Simulation summary

amorphous Ga-Zn oxide (Ga:Zn = 1:1), O atom (bonded to 1 Ga and 2 Zn at 1.81 to 1.90 Å), defect-free, quenched sample 7 by r2SCAN with semicore states (remark: such values missed their lab check; a learned potential made the glass) => quadrupole coupling C_Q of ¹⁷O 4.44 MHz
amorphous In-Ga oxide (In:Ga = 2:1), O atom (of a hydroxyl; neighbours In at 2.16 Å (which has 6 O), In at 2.27 Å (6 O), In at 2.32 Å (6 O); H at 0.991 Å; 0.99 Å from the defect) at interstitial H (charge -1; as a hydroxyl; nearest metals In at 2.5 Å, In at 2.7 Å, In at 2.7 Å, In at 2.7 Å and In at 2.8 Å) by LAK on r2SCAN geometries (remark: such values missed their lab check; a learned potential made the glass; metals trap two of the electrons, and in HSE06 such forms are almost never as stable as charge +1; includes a lasting rearrangement of the glass) => quadrupole coupling C_Q of ¹⁷O -4.75 MHz, field-gradient asymmetry η 0.51